Simulation summary

| Crystal | System | Functional | Remark | Result |
|---|---|---|---|---|
| Si(100)-(2×1) with one Br on each dimer atom, with adsorbed AlMe2Cl | coverage 0.85 per nm², intact | HSE06-D3//r²SCAN+rVV10 | not checked against measurements; at best metastable, as a reacted form is lower in r2SCAN+rVV10 | E_ads (vs. ½ [AlMe2Cl]2) 0.19 eV |
| single H2 molecule on pristine free-standing 2D SiO2 (hexagonal bilayer) | - | RPBE-D3(0) on r²SCAN+rVV10 geometries | r2SCAN+rVV10 missed its lab check on the few such cases measured | physisorption energy E_phys (negative if exothermic) -0.079 eV; energy at the minimum within the aperture relative to the separated gas and sheet -0.104 eV |